TaSn2S3Se3 [P3m1], at 0.5 GPa / DFT (r2SCAN) / density of states within about 0.2 eV of the Fermi level: 0.240 states/eV per atom